Simulation summary

At the PBEsol on HSE06 geometries level, a defect pair of a Ga dopant on a Si site and a Be dopant on a Si site (Ga_Si–Be_Si) in 4H-SiC (space group P6_3mc, no. 186) (4H polytype, q = 0, S = 1/2, Si(h)–Si(h) sites, near-C1 symmetry) (remark: not fully relaxed; probably depends on the cell's size) shows a spin population summed over all Be atoms of 0.02 electrons, a spin population summed over all C atoms of 0.90 electrons, a spin population summed over all Ga atoms of 0.01 electrons and a spin population summed over all Si atoms of 0.08 electrons.
At the PBEsol on HSE06 geometries level, Mn on Ga's site next to interstitial Be in wurtzite GaN (space group P63mc) (charge +1, spin 5/2, about Cs symmetry) shows a spin population summed over all Be atoms of 0.03 electrons, a spin population summed over all Ga atoms of 0.18 electrons, a spin population summed over all Mn atoms of 4.27 electrons and a spin population summed over all N atoms of 0.52 electrons.